LaIn₃Bi₂ in #15
functional: r2SCAN+rVV10
principal EFG component Vzz at the La site: -4.68 ×10²¹ V/m²
EFG asymmetry parameter η at the La site: 0.55
modulus of the lanthanum nuclear quadrupole coupling e²Qq/h: 23.3 MHz
La NQR frequency ν_NQR (highest line): 4.83 MHz
principal EFG component Vzz at the Bi site: -23.4 ×10²¹ V/m²
EFG asymmetry parameter η at the Bi site: 0.35

Ti₃Ni₄Sb₄ in #121
functional: r²SCAN
theoretical minimum direct band gap: 1.00 eV
theoretical band gap including spin-orbit coupling: 0.70 eV

Ag5Sc2F12 in C2/m
functional: r2SCAN shifted to the HSE06 gap
theoretical offset of the absorption onset above the band gap: 0.03 eV
photon energy at which the direct absorption coefficient reaches 10 μm⁻¹: 2.49 eV
α at 589 nm (direct transitions only): 7.1 per μm
ideal solar conversion efficiency of a 0.5 micron thick PV cell without phonon-assisted absorption: 25.4 %

Y₂RhAuAl₄ in #38
functional: r²SCAN
CIELAB lightness: 78
CIELAB red-green coordinate a*: 0.00
color parameter b*: 5
chroma C*: 5

LaMg₂InGe in #107
functional: r²SCAN
mean net atomic charge of La from Bader analysis: 1.39 e
mean net atomic charge of Mg from Bader analysis: 1.45 e
mean net atomic charge of In from Bader analysis: -2.03 e
mean net atomic charge of Ge from Bader analysis: -2.26 e

HfCoB₃ in #63
functional: r²SCAN
Hf 5d contribution to N(EF) in states per eV per Hf atom: 0.15
Co 3d contribution to N(EF) in states per eV per Co atom: 0.39
B 2p contribution to N(EF) in states per eV per B atom: 0.050

Ag₆TaVS₈ in #115
functional: r2SCAN+rVV10
4d orbital population per Ag atom (occupied states): 9.7
Ag 4d-band center vs. VBM (occupied states): -3.90 eV
5d orbital population per Ta atom (occupied states): 3.8
3d orbital population per V atom (occupied states): 3.8
V 3d-band center vs. VBM (occupied states): -3.05 eV
3p orbital population per S atom (occupied states): 4.7

Mg₂Pt₂In in #15
functional: r²SCAN
Pt–Pt nearest-neighbor distance: 2.60 Å
distance between the nearest platinum and indium atoms: 2.65 Å
distance between the nearest magnesium and platinum atoms: 2.69 Å